Computed values

YInN2 in R-3m by GGA-PBE -> energy of formation -0.72 eV/atom
KLiTa2O6 in Amm2 by SevenNet-0 (machine-learned potential) -> energy of formation -2.67 eV/atom
PbH2 in Pnma by PET-OMat-S (machine-learned potential) -> energy of formation 0.36 eV/atom
YScAlN3 in I4mm by GGA-PBEsol -> energy of formation -1.55 eV/atom
Be12Hf in I4/mmm by GGA-PBE -> energy of formation -0.15 eV/atom
MoRe in Cmmm by GGA-PBE -> energy of formation 0.10 eV/atom
Fe2PtMn9 in P4/mmm by LDA -> energy of formation -0.05 eV/atom
K2MgMnF6 in C2/m by GGA-PBE -> energy of formation -2.86 eV/atom
WVS3Te in Pmn21 by MACE-MPA-0 (machine-learned potential) (remark: doubtful: it includes the strain energy of another functional's geometry) -> energy of formation -0.63 eV/atom
K2ZnO2 in Immm by MACE-MPA-0 (machine-learned potential) -> energy of formation -1.28 eV/atom
Ba6TiV5O18 in P1 by PBE+U -> energy of formation -3.00 eV/atom
CsCoFeF6 in C2/c by PBE+U -> energy of formation -2.72 eV/atom
Li2Ga2Se3Te in P3m1 by LDA (remark: doubtful: it includes the strain energy of another functional's geometry) -> energy of formation -0.46 eV/atom
ordered Ta0.25Nb0.75N in Pmm2 by GGA-PBE -> energy of formation -1.13 eV/atom
NbP in P6_3/mmc, started as NiAs type by LDA -> energy of formation -1.03 eV/atom
AgHTa2O6 in R3 by vdW-DF (remark: doubtful: it includes the strain energy of another functional's geometry) -> energy of formation -2.09 eV/atom